Calculated properties

We ran HSE06 on a Si vacancy with 4 N in place of 4 C beside it near the interface of SiO2 on the polar faces of 4H-SiC (3.2 Å from the SiO2/4H-SiC(0001) Si-face interface (interface 1), on the 4H-SiC side) (remark: one site in one model; shallow levels aren't counted) and found that its stable charge across the gap of 4H-SiC is 0.00 e.